r2SCAN+rVV10 predicts that an isolated Co adatom on Pt(111) under 3% biaxial compressive strain (remark: not checked against measurements) has an adatom migration barrier for hopping in the most favorable direction of 0.176 eV.